Sc4Au3In (R-3m), neutral Sc-on-Au antisite (8-fold site), 32-atom cell, from the pure elements | GGA-PBEsol | formation energy: 2.39 eV
Al2CuPt2Ru (P-4m2), neutral Va_Al center (site 2 of 2), 24-atom supercell, referenced to the pure elements | PET-MAD-S 1.6 (machine-learned potential) | formation energy: 3.39 eV